First-principles data

formula; space group; functional; remark; highest Γ-point phonon frequency [cm-1]
Li2PbGeSe4; I-42m; SevenNet-l3i5 (machine-learned potential); without LO-TO splitting; 322